Calculated properties

At the B2GP-PLYP-D3(BJ)//ωB97X-D3(BJ) level, gaseous n-C4F9 (name: nonafluorobutyl radical) shows an adiabatic ionization energy of 9.01 eV and an adiabatic electron affinity EA_ad of 2.01 eV. According to CCSD(T)//ωB97X-D3(BJ), gaseous CoF(NH2) (name: amidofluorocobalt) (remark: not checked against measurements; a ground state's spin is unsure) has an adiabatic ionization energy of 9.32 eV. At the ωB97M-V//ωB97X-D3(BJ) level, gaseous Ni(CO)(thf) (name: carbonyl(tetrahydrofuran)nickel) (remark: not checked against measurements) shows an adiabatic ionization energy of 5.87 eV. At the r²SCAN-D4//ωB97X-D3(BJ) level, gaseous AlHMeCl (name: chlorohydrido(methyl)aluminium) shows an adiabatic ionization energy of 9.62 eV. At the ωB97M-V//ωB97X-D3(BJ) level, gaseous AlH(iPr) (name: hydrido(isopropyl)aluminium) shows an adiabatic ionization energy of 6.31 eV. At the r²SCAN-D4//ωB97X-D3(BJ) level, gaseous GeH3Br (name: bromogermane) (remark: not checked against measurements) shows an adiabatic ionization energy of 10.20 eV, an adiabatic electron affinity EA_ad of 0.54 eV and a vertical electron detachment energy of the anion of 2.24 eV. According to ωB97M-V//ωB97X-D3(BJ), gaseous WOCl3(C2H4) (name: trichloro(ethylene)oxotungsten) (remark: not checked against measurements) has an adiabatic ionization energy of 8.09 eV. According to B2GP-PLYP-D3(BJ)//ωB97X-D3(BJ), gaseous i-C3F7CN (name: heptafluoroisobutyronitrile) (remark: not checked against measurements; DFT may falsely share the charge between the ion's pieces) has an adiabatic ionization energy (the cation is much stretched) of 12.46 eV. According to B2GP-PLYP-D3(BJ)//ωB97X-D3(BJ), gaseous Mo(iPrCp)2H (name: hydridobis(isopropylcyclopentadienyl)molybdenum) (remark: not checked against measurements; a ground state's spin is unsure) has an IP_ad (cation rearranges during geometry optimization) of 5.61 eV. According to ωB97M-V//ωB97X-D3(BJ), gaseous TiBr3 (name: titanium tribromide) (remark: not checked against measurements; unsure, as CCSD(T) disagrees) has an adiabatic ionization energy of 8.94 eV. At the r²SCAN-D4//ωB97X-D3(BJ) level, gaseous C7F8 (name: octafluorotoluene) shows an adiabatic ionization energy of 9.45 eV. According to ωB97M-V//ωB97X-D3(BJ), gaseous SiCl(CO) (name: carbonylchlorosilicon) (remark: not checked against measurements) has an adiabatic ionization energy of 7.33 eV. According to PBE0-D3(BJ)//ωB97X-D3(BJ), gaseous LaH (name: lanthanum monohydride) (remark: not checked against measurements) has an adiabatic ionization energy of 5.56 eV, an E(neutral) − E(anion) with both at the neutral equilibrium geometry of 0.66 eV, an adiabatic electron affinity EA_ad of 0.68 eV and a vertical electron detachment energy of the anion of 0.74 eV. According to ωB97M-V//ωB97X-D3(BJ), gaseous C6H4NO2 (SMILES O=[N+]([O-])c1[c]cccc1) (remark: not checked against measurements) has an IP_ad (cation rearranges during geometry optimization) of 7.51 eV. According to ωB97M-V//ωB97X-D3(BJ), gaseous GeH(iPr) (name: hydrido(isopropyl)germanium) (remark: not checked against measurements) has an adiabatic ionization energy of 7.92 eV. At the ωB97M-V//ωB97X-D3(BJ) level, gaseous SnMe2(OPh) (name: dimethyl(phenoxo)tin) (remark: not checked against measurements) shows an IP_ad (cation rearranges during geometry optimization) of 6.52 eV. According to CCSD(T)//ωB97X-D3(BJ), gaseous ZnClBr (name: bromochlorozinc) (remark: not checked against measurements) has an adiabatic ionization energy of 10.96 eV, an E(neutral) − E(anion) with both at the neutral equilibrium geometry of 0.34 eV, an adiabatic electron affinity EA_ad of 1.09 eV and a vertical electron detachment energy of the anion of 2.35 eV. At the r²SCAN-D4//ωB97X-D3(BJ) level, gaseous SiF3O (name: trifluorosiloxy radical) shows an adiabatic ionization energy of 12.60 eV. According to ωB97M-V//ωB97X-D3(BJ), gaseous ZrF4 (name: zirconium tetrafluoride) (remark: not checked against measurements) has an adiabatic ionization energy of 13.81 eV, an adiabatic electron affinity EA_ad of 0.55 eV and a vertical electron detachment energy of the anion of 1.81 eV. According to PBE0-D3(BJ)//ωB97X-D3(BJ), gaseous Co(CO)3(NO) (name: tricarbonyl(nitrosyl)cobalt) (remark: not checked against measurements) has an adiabatic ionization energy of 7.96 eV, an E(neutral) − E(anion) with both at the neutral equilibrium geometry of 0.71 eV, an adiabatic electron affinity EA_ad of 1.32 eV and a vertical electron detachment energy of the anion of 2.01 eV. According to ωB97M-V//ωB97X-D3(BJ), gaseous Ga(CH2Ph)Cl (name: (benzyl)chlorogallium) (remark: not checked against measurements) has an adiabatic ionization energy of 6.78 eV. According to ωB97M-V//ωB97X-D3(BJ), gaseous Al(CH2SiMe3)Cl2 (name: dichloro(trimethylsilylmethyl)aluminium) (remark: not checked against measurements) has an IP_ad (cation rearranges during geometry optimization) of 9.05 eV, an adiabatic electron affinity EA_ad of 0.78 eV and a vertical electron detachment energy of the anion of 1.87 eV. At the CCSD(T)//ωB97X-D3(BJ) level, gaseous CFClI (name: chlorofluoroiodomethyl radical) shows an adiabatic ionization energy of 7.88 eV. At the r²SCAN-D4//ωB97X-D3(BJ) level, gaseous Rh(CO)3(NO) (name: tricarbonyl(nitrosyl)rhodium) (remark: not checked against measurements) shows an adiabatic ionization energy of 8.21 eV, an E(neutral) − E(anion) with both at the neutral equilibrium geometry of 0.54 eV and a vertical electron detachment energy of the anion of 2.23 eV. At the B2GP-PLYP-D3(BJ)//ωB97X-D3(BJ) level, gaseous Hf(EtCp) (name: (ethylcyclopentadienyl)hafnium) (remark: not checked against measurements; spin-contaminated; a ground state's spin is unsure) shows an adiabatic ionization energy of 5.78 eV and an adiabatic electron affinity EA_ad of 0.30 eV. According to ωB97M-V//ωB97X-D3(BJ), gaseous ZnMe(CH2Ph) (name: (benzyl)(methyl)zinc) (remark: not checked against measurements) has an adiabatic ionization energy of 7.59 eV. At the ωB97M-V//ωB97X-D3(BJ) level, gaseous CuCl(OH) (name: chloro(hydroxo)copper) (remark: not checked against measurements; unsure, as CCSD(T) disagrees; a ground state's spin is unsure) shows an adiabatic ionization energy of 10.72 eV. According to ωB97M-V//ωB97X-D3(BJ), gaseous VI2 (name: vanadium diiodide) (remark: not checked against measurements) has an adiabatic ionization energy of 8.77 eV and an adiabatic electron affinity EA_ad of 2.10 eV. At the CCSD(T)//ωB97X-D3(BJ) level, gaseous FeOBr (name: bromooxoiron) (remark: not checked against measurements; spin-contaminated) shows an adiabatic ionization energy of 10.13 eV. At the PBE0-D3(BJ)//ωB97X-D3(BJ) level, gaseous PtO(OH) (name: hydroxooxoplatinum) (remark: not checked against measurements; the double hybrid and the other functionals disagree) shows an adiabatic ionization energy of 9.89 eV. At the PBE0-D3(BJ)//ωB97X-D3(BJ) level, gaseous AlMe2(NSi2H6) (name: (disilylamido)dimethylaluminium) (remark: not checked against measurements) shows an adiabatic ionization energy of 8.61 eV, an adiabatic electron affinity EA_ad of 0.33 eV and a vertical electron detachment energy of the anion of 1.26 eV. According to CCSD(T)//ωB97X-D3(BJ), gaseous PdH2 (name: palladium dihydride) (remark: not checked against measurements; a species has a lower, rearranged form) has an IP_ad (cation rearranges during geometry optimization) of 6.61 eV, an E(neutral) − E(anion) with both at the neutral equilibrium geometry of 2.26 eV and an adiabatic electron affinity EA_ad of 2.29 eV.